LDA run on rock salt AlN with Y on 41.7% of the cation sites, stress-free, one quasi-random Al28Y20N48 cell (remark: not checked against measurements) finished: a = 4.477 Å
r²SCAN+rVV10 run on SiCl4 on GaN(0001) with Cl:top-Ga = 3:4, coverage 0.95 × 10¹⁴ cm⁻², molecular state (remark: the slab has an unscreened polarization field; a bond of the surface opens) finished: shortest nonbonded Cl···Cl distance between adsorbate and surface = 3.58 Å, largest change in Si–Cl bond distance upon adsorption = 0.003 Å